{"compound": "alpha-Al2O3", "space_group": "R-3c", "system": "complex formed by yttrium on the aluminum site and a vacancy on the aluminum sublattice, charge 0, spin 1/2, about C1 symmetry, nucleus: Y with 7 O at 2.09 to 2.83 Å, part of the defect, 7.11 Å from the atom with the most spin", "method": "DD-PBE0 on HSE06 geometries", "remark": "a lower, rearranged state exists; the isotropic part lacks core polarization", "⁸⁹Y Fermi contact coupling a_iso [MHz]": -0.03, "anisotropic ⁸⁹Y hyperfine parameter b (A∥ = a + 2b) [MHz]": -0.02}
{"compound": "cubic Y2O3", "space_group": "Ia-3", "system": "Ca on Y's site next to Ge on Y's site, charge +1, spin 1/2, on the Y site with 6 O at a mean 2.28 Å and the Y site with 6 O at a mean 2.28 Å, about C1 symmetry, nucleus: Y with 6 O at 2.20 to 2.46 Å, 2.23 Å from the atom with the most spin", "method": "r2SCAN on HSE06 geometries", "remark": "the isotropic part lacks core polarization", "⁸⁹Y Fermi contact coupling a_iso [MHz]": 8.61, "anisotropic ⁸⁹Y hyperfine parameter b (A∥ = a + 2b) [MHz]": 0.20}